First-principles data

Compound & Case & Functional & Remark & Result \\
\hline
bare (111)-oriented Ir & band of the bend of CH bonded to two C and Ru (mixed with the C-C stretch of CH bonded to two C and Ru; the 3rd highest in wavenumber of 6 such; 2 modes per cell) at the reacting site after the step RuCp2 → Ru(C5H5)* + C5H5*, cell area 1.0 nm² & DFT (PBEsol) & not checked against measurements; the product may have lower forms & IR intensity per cell with the field normal to the surface 0.7 km/mol \\
α-cristobalite SiO₂(101) with a single-silanol density of 4.9 nm⁻² & band of the antisymmetric C-H stretch of CH3 bonded to C (4 modes per cell) at the reacting site after the step O-H* + Ru(EtCp)(dmpd) → O-Ru(dmpd)* + EtCpH (dmpd = 2,4-dimethylpentadienyl), cell area 1.6 nm² & r²SCAN+rVV10 & not checked against measurements; the product may have lower forms & IR intensity per cell with the field normal to the surface 4.9 km/mol \\
(0001) surface of β-Si₃N₄ bearing 6.0 NH₂ and 6.0 NH per square nanometer & band of the antisymmetric Si-N stretch of NH bonded to two Si (mixed with the bend of NH bonded to two Si; 9 modes per cell), cell area 1.5 nm² & DFT (PBEsol) & not checked against measurements; rough, from few k-points & total in-plane IR intensity per cell (both components added) 2800 km/mol \\
Si(100)-(2×1)-H phase with all dimers doubly occupied as H–Si–Si–H & band of the Si-H stretch of SiH bonded to three Si (the 3rd highest in wavenumber of 3 such; one mode per cell) at the reacting site after the step Si-H* + Ir(acac)3 → Si-Ir(acac)2* + Hacac, cell area 1.2 nm² & r²SCAN+rVV10 & not checked against measurements; the product may have lower forms & IR intensity per cell with the field normal to the surface 12 km/mol \\
bare (110)-oriented W & band of the C-C stretch of C bonded to three C and Ru (mixed with the antisymmetric deformation of CH3 bonded to C; one mode per cell) at the reacting site after the step Ru(dmbd)(CO)3 → Ru(dmbd)(CO)2* + CO* (dmbd = 2,3-dimethylbutadiene), cell area 1.1 nm² & rev-vdW-DF2 & not checked against measurements; the product may have lower forms & IR intensity per cell with the field normal to the surface 3.9 km/mol \\
hydroxylated hexagonal La₂O₃(0001) surface with 10.0 OH/nm² & band of the bend of OH bonded to three La (the lower in wavenumber of 2 such; one mode per cell) at the reacting site before the step O-H* + SiMe3(NMe2) → O-SiMe3* + HNMe2, cell area 1.2 nm² & rev-vdW-DF2 & not checked against measurements; one of several forms of this termination & IR intensity per cell with the field normal to the surface 0.0 km/mol \\
a-InGaZnO₄ (6.9 OH/nm²) & band of the O-H stretch of hydrogen-bonded OH bonded to Ga and In (the lower in wavenumber of 2 such; one mode per cell) at the reacting site after the step O-H* + O-WF5* → (O)2WF4* + HF (earlier: WF6 binds at O-H and loses F as HF), cell area 1.2 nm² & DFT (PBEsol) & not checked against measurements; one small patch, and a learned potential made the glass; the product may have lower forms & IR intensity per cell with the field normal to the surface 19 km/mol \\
hydroxylated monoclinic HfO₂(001) (bridging OH density 7.6 nm⁻²) & band of the O-H stretch of hydrogen-bonded OH bonded to two Hf (the lower in wavenumber of 2 such; one mode per cell) at the reacting site after the step O-H* + MoO2Cl2 → O-MoO2Cl* + HCl, cell area 1.1 nm² & rev-vdW-DF2 & not checked against measurements; the product may have lower forms & IR intensity per cell with the field normal to the surface 2.2 km/mol \\
bare (111)-oriented Rh & band of the bend of CH bonded to two C and Co (mixed with the C-C stretch of CH bonded to two C and Co; the 3rd highest in wavenumber of 6 such; 2 modes per cell) at the reacting site after the step CoCp(CO)2 → Co(C5H5)(CO)* + CO*, cell area 1.0 nm² & DFT (PBEsol) & not checked against measurements; the product may have lower forms & IR intensity per cell with the field normal to the surface 1.0 km/mol \\
p(2×2)-O on Ru(0001) at a quarter monolayer in hcp hollows & band of the wag of CH2 bonded to C and Ru (mixed with the bend of CH bonded to two C and Pt; one mode per cell) at the reacting site after the step Pt(MeCp)Me3 → C9H15Pt* + H* (Pt(MeCp)Me3 dissociates at a C-H bond of the ring's methyl), cell area 1.0 nm² & r²SCAN+rVV10 & not checked against measurements; the product may have lower forms & IR intensity per cell with the field normal to the surface 1.9 km/mol \\
θ_O = 0.5 ML on Mo(110), threefold hollow sites, (2×1) & band of the up-and-down vibration of H bonded to three Mo (mixed with the in-plane vibration of H bonded to three Mo; one mode per cell) at the reacting site after the step H2S → SH* + H* (H2S dissociates at a bond to H), cell area 1.1 nm² & rev-vdW-DF2 & not checked against measurements; the product may have lower forms & IR intensity per cell with the field normal to the surface 0.4 km/mol \\
(0001)-oriented α-Al₂O₃ with a bare surface & band of the Si-O stretch of O bonded to three Al and Si (mixed with the symmetric Al-O stretch of O bonded to three Al and Si; one mode per cell) at the reacting site after the step SiMe3(NMe2) → SiMe3* + NMe2*, cell area 1.4 nm² & DFT (PBEsol) & not checked against measurements; other bonds also changed, which the equation doesn't show; the product may have lower forms; less sure, as it couples to atoms that were held; rough, from few k-points & total in-plane IR intensity per cell (both components added) 83 km/mol \\
TiN(111) with 1 ML O in the next-layer N positions and H on one third of the O & band of the symmetric Ti-O stretch of OH bonded to three Ti (mixed with the Ti-O stretch of O bonded to three Ti; the higher in wavenumber of 2 such; 3 modes per cell), cell area 0.9 nm² & rev-vdW-DF2 & not checked against measurements; an idealized termination & IR intensity per cell with the field normal to the surface 0.0 km/mol \\
bare (111)-oriented Cu & band of the C-H stretch of CH bonded to two C (4 modes per cell) at the reacting site after the step aniline → NHPh* + H* (aniline dissociates at a bond to H), cell area 0.9 nm² & r²SCAN+rVV10 & not checked against measurements; the product may have lower forms & IR intensity per cell with the field normal to the surface 1.8 km/mol \\
InP(100)-(2×2), ending in P dimers with one H each & band of the bend of PH bonded to two In and P (the higher in wavenumber of 2 such; 4 modes per cell), 1.4 nm² cell & rev-vdW-DF2 & not checked against measurements & IR intensity per cell with the field normal to the surface 0.9 km/mol \\
hydroxylated wurtzite ZnO(0001), with 5.6 bridging OH per nm² & band of the Zn-O stretch of OH bonded to Zn (one mode per cell) at the reacting site after the step O-H* + HfCl4 → O-HfCl3* + HCl, 1.1 nm² cell & rev-vdW-DF2 & not checked against measurements; the slab has an unscreened polarization field; the product may have lower forms & IR intensity per cell with the field normal to the surface 3.1 km/mol \\